DFT results

| formula | space group | theory | result |
|---|---|---|---|
| tetragonal Ba₂Zn₃In₄Sn intermetallic | P-4m2 | r²SCAN | C_abs/V of a small sphere in water (400–700 nm) 13 μm²/μm³; C_abs/V of a small sphere in water (700–1350 nm) 5.9 μm²/μm³ |
| orthorhombic W₂MoCoB₃ (tungsten molybdenum cobalt boride) | Cmcm | r²SCAN | C_abs/V of a small sphere in water (400–700 nm) 12 μm²/μm³; C_abs/V of a small sphere in water (700–1350 nm) 3.9 μm²/μm³ |
| Na6GaF12 | R-3 | r²SCAN | average electron effective mass 3.80 m₀ |
| tetragonal Y₃Co₂Ni intermetallic | P4/mmm | r²SCAN | average Bader charge of Y 1.45 e; average Bader charge of Co -1.44 e; average Bader charge of Ni -1.46 e |
| hexagonal La₃Ir₂PtZn₃ intermetallic | P-62m | r²SCAN | reflectivity at 450 nm 52 %; reflectivity at 550 nm 54 %; reflectivity at 633 nm 57 %; reflectivity at 650 nm 58 % |
| shandite-type Ni₃In₂Se₂ | - | r²SCAN | electric field gradient V_zz at Ni 3.49 ×10²¹ V/m²; electric field gradient asymmetry η at the nickel nucleus 0.07; modulus of the nickel nuclear quadrupole coupling e²Qq/h 13.7 MHz; highest Ni NQR frequency 6.83 MHz; electric field gradient V_zz at Se -5.59 ×10²¹ V/m²; electric field gradient asymmetry η at the selenium nucleus 0.00 |
| LaSc3Ag4 | P4/mmm | r²SCAN | reflectivity at 450 nm 42 %; reflectivity at 550 nm 40 %; reflectivity at 633 nm 53 %; reflectivity at 650 nm 54 % |
| orthorhombic CdFeSnO₄ (cadmium iron tin oxide) | Imma | r2SCAN+U | magnetic moment 0.0 μ_B/atom |